Computed values

formula & symmetry & case & theory & remark & result \\
\hline
reaction Ti(CH3)2Cp2* → Ti(CH3)Cp2* + CH3* on Si-terminated C49-TiSi2(021) (axes a < c < b) & - & - & harmonic transition-state theory on RPBE//rev-vdW-DF2 & only an estimate, as no saddle converged & log10 of the forward rate coefficient in s⁻¹ at 200 °C 4.2; log10 of the forward rate coefficient in s⁻¹ at 300 °C 5.5; log10 of the forward rate coefficient in s⁻¹ at 400 °C 6.5; log10 kb (s⁻¹ per site, unit coverages) at 300 °C -0.3; log10 of the reactive sticking probability at 300 °C -13.2 \\
bare (110)-oriented tantalum surface & - & ordered monolayer of the phosphonic acid C8H19O3P (R-PO(OH)2 → RPO3H* + ½ H2, R = octyl), 5.21 molecules per nm², 2 per cell & BEEF-vdW on rev-vdW-DF2 geometries & this kind of calculation missed its lab check; such changes were mostly too negative & ΔΦ -2.56 eV \\
CH(CH₂CH₃)CH₂CH₂CH₂CH₂CH₂ ring adsorbed on Mo(321) & - & - & RPBE//rev-vdW-DF2 & the same calculation in rev-vdW-DF2 missed its lab check & surface binding energy of the adsorbate, Eb (negative if bound) 0.33 eV; formation energy relative to CH₄(g) and H₂(g) 6.64 eV \\
clean (100) surface of TiN & - & full inhibitor layer of CF3COOH (bound by CF3COOH → C2O2F3* + ½ H2), 1.78 nm² cell, 5.6 molecules per nm² & rev-vdW-DF2//r2SCAN+rVV10 & r2SCAN+rVV10 missed its lab check on layers' densities and losses & mean ΔEr per molecule -2.24 eV; ΔEr of re-attaching the weakest-held molecule -1.88 eV \\
InGaZnO₄ in the amorphous phase & - & 24 In atoms, defect-free, quenched sample 7 & HSE06 on r2SCAN geometries & such values missed their lab check, which had only other elements; a learned potential made the glass & all-site mean magnitude of C_Q (e²qQ/h) for ¹¹⁵In 213 MHz; magnitude of the ¹¹⁵In quadrupole coupling constant C_Q averaged over the 12 atoms with 5 O nearest neighbors 194 MHz; magnitude of the ¹¹⁵In quadrupole coupling constant C_Q averaged over the 10 atoms with 6 O nearest neighbors 232 MHz \\
XeF₂ on α-cristobalite SiO₂ (101) with 4.9 CH₃ groups bonded to Si per square nanometre & - & coverage 0.61 per nm², intact & r2SCAN+rVV10 & at best metastable, as a reacted form is lower in r2SCAN+rVV10 & smallest interatomic distance between non-bonded adsorbate Xe and surface O atoms 3.43 Å; largest Δd(Xe-F) on adsorption 0.010 Å \\
Si(100)-(2×1), with one H on each dimer atom & - & reaction Mo(MeCp)(CO)2(NO) → Mo(MeCp)(CO)(NO)* + CO (Mo(MeCp)(CO)2(NO) = dicarbonyl(methylcyclopentadienyl)(nitrosyl)molybdenum), 1.18 nm² cell & r2SCAN+rVV10 & not checked against measurements & reaction energy from the separated reactants to the adsorbed products 0.28 eV; reaction energy between isolated reactants and isolated products 0.42 eV; energy of desorption of the volatile product 0.13 eV \\
monoclinic ZrO2 & P21/c & Ge on Zr's site, charge +1, spin 1/2, about C1 symmetry, nucleus: O with 4 Zr at 2.15 to 2.29 Å, 2.53 Å from the atom with the most spin & PBEsol on HSE06 geometries & - & isotropic hyperfine interaction with the oxygen-17 nucleus -4.54 MHz; A_dip(¹⁷O) (A∥ = A_iso + 2A_dip) -5.09 MHz; spin density integrated over the atom's Voronoi cell 0.030 electrons \\
bare (111)-oriented iridium surface & - & C atom (bonded to H, 2 C and Mg; one of 4 alike) of intact adsorbed MgCp2, coverage 0.98 per nm² & PBEsol ΔSCF on r2SCAN+rVV10 geometries & its lab check passed, but had no case like this; partly dissociated, with a bond stretched by over 18%; a charge-transfer final state, so the main line may lie higher & Fermi-referenced C 1s XPS binding energy calibrated to a single measured peak 284.29 eV \\
O vacancy with added F near the amorphous SiO₂/amorphous InGaZnO₄ interface & - & 6.3 Å into the amorphous InGaZnO4 from interface 2 & HISS & one site in one model; an unsure charge correction; a lower structure may be missing; not checked against measurements & binding energy of F relative to a free F atom (positive if bound), Fermi level at the VBM of amorphous InGaZnO₄ 1.78 eV; F binding energy with EF at midgap of a-InGaZnO₄ (free-atom reference, positive = bound) 3.55 eV; F binding energy with EF at the conduction band edge of a-InGaZnO₄ (free-atom reference, positive = bound) 5.33 eV \\
non-crystalline Al₂O₃ layer over a non-crystalline In₃GaZn₂O₈ underlayer & - & O atom (bonded to 1 H at 1.00 Å, 1 Ga at 1.87 Å and 1 Zn at 1.97 Å; bonded to the added H; 2.5 Å into the amorphous In3GaZn2O8 from the interface) at an O vacancy with added 2 H (charge +4; 0.3 Å into the amorphous In3GaZn2O8 from the interface) in a stack & HSE06 ΔSCF & atoms' shifts narrowly missed their lab check; one small model of the interface; includes a wider rearrangement of the stack; the passivant doesn't stay bonded at the defect; a lower structure may be missing & O 1s BE shift vs. the same atom without the defect 2.02 eV \\
the gas-phase dissociation RuCl3(NH2) → RuCl3 + NH2 & - & - & r2SCAN-D4//ωB97X-D3(BJ) & not checked against measurements & bond dissociation energy at 0 K 2.39 eV \\
W & Im3̄m, cubic & one bromine atom captured by a single vacancy, Br next to 14 W, including the vacancy's formation, Br taken from Br2 gas & r2SCAN+rVV10 on rescaled r2SCAN geometries & not checked against measurements & solution energy E_sol excluding zero-point energy 4.76 eV; solution energy E_sol with r²SCAN ZPE 4.77 eV \\
gaseous TaF5(NH3) & - & name: amminepentafluorotantalum & PBE0-D3(BJ)//ωB97X-D3(BJ) & not checked against measurements & VIE 13.12 eV; adiabatic IE to a weakly bound cationic complex of fragments 10.53 eV; adiabatic EA 0.29 eV; VDE (anion) 1.17 eV \\
3R-MoS2 & R3m & C on S's site, on the 3a site with 3 Mo neighbours at a mean 2.40 Å & r2SCAN+rVV10 with HSE06 band edges & - & zero-phonon energy for electron capture at a centre of charge 0 0.74 eV; Franck–Condon shift for electron capture at charge 0 0.17 eV; average vibrational quantum for electron capture by a centre of charge 0 52 meV; S (Huang–Rhys, lower bound) for e⁻ capture at q = 0 3.3; configuration-coordinate crossing-point barrier for electron capture by the 0 charge state 0.47 eV; free-to-bound emission linewidth at 300 K (electron capture in charge state 0) 0.25 eV \\
dissociation of SiH₃N(C(CH₃)(NCH₃))(CH₃)* into SiH₂N(C(CH₃)(NCH₃))(CH₃)* and H* on Ni-terminated δ-Ni₂Si(100) (cell axes b < a < c) & - & - & harmonic transition-state theory on RPBE//rev-vdW-DF2 & it probably has a faster way to split & log10 of the forward rate coefficient in s⁻¹ at 200 °C 12.2; log10 of the forward rate coefficient in s⁻¹ at 300 °C 12.3; log10 of the forward rate coefficient in s⁻¹ at 400 °C 12.4; log10 kb (s⁻¹ per site, unit coverages) at 300 °C 13.1; log10 of the reactive sticking probability at 300 °C 0.0 \\
reaction Ti(CH3)(Cp)* → Ti(Cp)* + CH3* on Si-terminated TiSi(210) (axes b < c < a) & - & - & r2SCAN+rVV10//rev-vdW-DF2 & this method puts whole depositions too far uphill & reaction energy with each species adsorbed separately 0.57 eV \\
the gas-phase ion-pair formation e⁻ + ZrCl3(NEt2) → ZrCl2(NEt2)⁺ (rearranged) + Cl⁻ + e⁻ & - & - & B2GP-PLYP-D3(BJ)//ωB97X-D3(BJ) & not checked against measurements & thermochemical threshold at 0 K 8.00 eV \\
aqueous-phase conversion of [In(H₂O)₆]³⁺ to [In(C₃H₆NO₃)(H₂O)₄]²⁺ by uptake of C₃H₆NO₃⁻ and loss of 2 H₂O & - & ligand, in any protonation state: L-serinate & ωB97M-V/SMD//B3LYP-D4 with 12 explicit outer waters plus a DLPNO-CCSD(T) correction found without them & the same calculation in ωB97M-V/SMD missed its lab check; the method's mean absolute error on like measurements is 2.3 log units & base-10 logarithm of the binding constant K at 25 °C 12.8 \\
interstitial H in amorphous In-Ga-Zn oxide (In:Ga:Zn = 4:1:1) & - & 174-atom sample no. 7 & HSE06 (relaxed in HSE06) & a learned potential made the glass; the activation energy is too high, to judge by measurements; corrected for the glass's own relaxation & minimax barrier for long-range diffusion starting at the lowest-energy site, charge state +1 1.15 eV \\
Ru (0001), bare & - & reaction TiCl4 → TiCl3* + Cl*, 1.01 nm² cell & rev-vdW-DF2//r2SCAN+rVV10 & r2SCAN+rVV10 missed its lab check on barriers; a higher saddle may lie on the way; other bonds change too & ΔE‡ (from the adsorbed state) 0.19 eV; transition-state level, with the zero of energy at the separated reactants -2.77 eV \\
amorphous In-Zn-O with In:Zn = 1:1 & - & O atom (neighbours Zn at 1.92 Å (which has 4 O), In at 2.15 Å (5 O), In at 2.39 Å (6 O), In at 2.41 Å (6 O)), defect-free, quenched sample 4, 1 eV broadening, energy scale calibrated to ZnO's measured peak & LAK with a full core hole on r2SCAN geometries & not checked against measurements; a learned potential made the glass & O K-edge absorption cross section at the 1st of 3 peaks 0.99 Mb; O K-edge absorption cross section at the 2nd of 3 peaks 0.70 Mb; oxygen K-edge X-ray absorption cross section at peak 3 of 3 0.70 Mb \\
the gas-phase protolysis Rh(C2H4)2Cp + N2H4 → Rh(NH2NH)(C2H4)2 + CpH & - & - & ωB97M-V//ωB97X-D3(BJ) & - & Eckart-barrier tunneling enhancement factor at the highest saddle point at 100 °C 1.5; Eckart-barrier tunneling enhancement factor at the highest saddle point at 200 °C 1.3; Eckart-barrier tunneling enhancement factor at the highest saddle point at 300 °C 1.2; Eckart-barrier tunneling enhancement factor at the highest saddle point at 400 °C 1.1 \\
neutral I atom interacting with a neutral Ta atom in vacuum & - & lowest electronic state found, relative to the separate atoms & scalar-relativistic ωB97M-V & not checked against measurements & interatomic potential at 0.4 Å 8369.9 eV; interatomic potential at 0.45 Å 5776.9 eV; interatomic potential at 0.5 Å 4120.8 eV; interatomic potential at 0.6 Å 2252.1 eV; interatomic potential at 0.7 Å 1287.9 eV; interatomic potential at 0.8 Å 762.6 eV \\
RuAl & Pm-3m & Sb on Ru's site & LAK + defect scattering theory & not checked against measurements & specific residual resistivity (dilute limit) 8.09 μΩ cm per at.% \\
dissociation of adsorbed CH₃NCH into CH₂NCH* and H* on Si-terminated CoSi₂(111) & - & - & harmonic transition-state theory on rev-vdW-DF2 & this method missed its lab check on barriers & log10 of the forward rate coefficient in s⁻¹ at 200 °C -0.5; log10 of the forward rate coefficient in s⁻¹ at 300 °C 1.7; log10 of the forward rate coefficient in s⁻¹ at 400 °C 3.2; log10 kb (s⁻¹ per site, unit coverages) at 300 °C 7.6 \\
TiGeSb & P4/nmm & r2SCAN structure & r2SCAN + Boltzmann transport with a constant mean free path & not checked against measurements & three-axis average of the transverse orbital MR at a field-mean free path product of 100 T nm 1.1 %; three-axis average of the transverse orbital MR at a field-mean free path product of 1000 T nm 37 %; orbital contribution to the longitudinal magnetoresistance at Bλ = 100 T nm, averaged over x, y and z 0.50 %; orbital contribution to the longitudinal magnetoresistance at Bλ = 1000 T nm, averaged over x, y and z 14 % \\
F-substituted β-Si₃N₄(101̄0) (6.0 N nm⁻² removed from the bare surface, 3 F added per N removed) & - & removal of one surface atom as SiF4(g), 1.32 nm² cell & rev-vdW-DF2//r2SCAN+rVV10 & not checked against measurements; a rebuilt layer, which a real surface needn't reach; an upper bound & energy required for removal at the least strongly held site found, any ligands being taken from the surface 2.79 eV \\
ordered Hf₀.₅Zr₀.₅O₂ & Cmmm, orthorhombic & Si on the O site, on the 4g site with 1 Hf + 2 Zr neighbours at a mean 2.10 Å & HSE06 hybrid DFT & - & shortest Si–Hf bond length, q = -2 2.51 Å; off-center displacement of Si (charge state -2) 1.32 Å; shortest Si–Hf bond length, q = -3 2.52 Å; off-center displacement of Si (charge state -3) 1.36 Å; shortest Si–Hf bond length, q = -4 2.48 Å; off-center displacement of Si (charge state -4) 1.43 Å \\
Y_Hf–V_O pair at the 180° (100) DW in polar o-phase Hf₀.₅Zr₀.₅O₂ (Pca2_1) & - & with the tetragonal pattern kept and the polar layers in register, cations ordered in planes that alternate along c, charge +1, defect at (0, 0, 0) and (0.25, -0.25, -0.25) of the non-polar parent's cell, 3-fold O site, one defect per 51 Å² of wall, wall moving with oxygen staying in its cation tetrahedron & HSE06 on r2SCAN+rVV10 geometries & not checked against measurements; the wall slides freely from some places; the fixed cell favours places midway through a step; depends on the cell's width; uncorrected for its images' field, which can attract the wall & ΔE_barrier for the DW to pass the defect, overall, easier direction 0.778 eV; Ea for domain-wall motion past the defect (overall, hard direction) 0.964 eV \\
one added water molecule (whole or as two hydroxyls) in amorphous Ga-Zn oxide (Ga:Zn = 1:5) & - & Fermi level at the conduction band minimum, against water vapour & DD-PBE0 & a learned potential made the glass; not checked against measurements, and a related check on crystals missed; without dispersion & standard deviation over sites beside voids of the formation energy (charge 0, as two hydroxyls) 0.34 eV; standard deviation over sites beside voids of the formation energy (charge 0, as a whole molecule) 0.28 eV \\
the reaction AlHCl* → AlCl* + H* on Ni(111) & - & - & harmonic transition-state theory on optB88-vdW//rev-vdW-DF2 & the same calculation in rev-vdW-DF2 missed its lab check on barriers; the saddle is mainly another motion than the bond's breaking & log10 of the forward rate coefficient in s⁻¹ at 200 °C 10.6; log10 of the forward rate coefficient in s⁻¹ at 300 °C 11.0; log10 of the forward rate coefficient in s⁻¹ at 400 °C 11.3; log10 kb (s⁻¹ per site, unit coverages) at 300 °C 4.2 \\